Calculated properties

Compound  Symmetry  Theory  Plasma frequency [eV]  Rms Fermi velocity [×10⁵ m/s]  Resistivity times mean free path [×10⁻¹⁶ Ω m²]  Lowest plasma frequency [eV]  Highest plasma frequency [eV]  Resistivity times mean free path along best axis [×10⁻¹⁶ Ω m²]
La2Pt4Si3Ti  P-4m2  r2SCAN  3.30  3.94  20.5  1.86  3.81  16.2